First-principles data

We ran DFT (LDA) on a two-dimensional crystal of HBiSe2O6 (Cc) (1L nanosheet) and found that its hole mass (harmonic mean over directions) is 2.554 m_e. When Zn2Pb3S5 (C2/m) is calculated with DFT-r2SCAN, the hole mass (harmonic mean over directions) is 0.346 m_e. We ran vdW-DF3-opt2 on SnCdTlKTe4 (I222) and found that its hole mass (harmonic mean over directions) is 0.624 m_e. When ZrSnSSe3 (Pm) is calculated with DFT (LDA) (remark: doubtful), the hole mass (harmonic mean over directions) is 0.374 m_e. When a two-dimensional crystal of AsSe2 (C2/m) (3-layer slab) is calculated with rVV10, the hole mass (harmonic mean over directions) is 0.165 m_e. When Cd2BiSbAs2O10 (P1) is calculated with LAK, the hole mass (harmonic mean over directions) is 1.572 m_e. When a two-dimensional crystal of 3R-Lu2CCl2 (2-layer slab) is calculated with rev-vdW-DF2, the hole mass (harmonic mean over directions) is 0.744 m_e. When Y2TaNbO8 (C2) is calculated with DFT-HSE06, the hole mass (harmonic mean over directions) is 1.715 m_e. We ran DFT-HSE06 on Sr2Ba2SeTe3 (Cmmm) and found that its hole mass (harmonic mean over directions) is 0.407 m_e and its energy of mixing from Ba4SeTe3 and Sr4SeTe3 in the Cmmm structure is 14.65 meV/atom. When NaLi2Ba3SbBi2 (Amm2) is calculated with BEEF-vdW, the hole mass (harmonic mean over directions) is 0.203 m_e and the energy of mixing from Na3Ba3SbBi2 and Li3Ba3SbBi2 in the P-62m structure is -0.377 meV/atom. When Li2Na2K3RbTe4 (Fmm2) is calculated with WC (remark: doubtful), the hole mass (harmonic mean over directions) is 0.679 m_e. We ran PBEsol+D3 on BaN3Br (P21/m) (remark: doubtful) and found that its hole mass (harmonic mean over directions) is 1.256 m_e.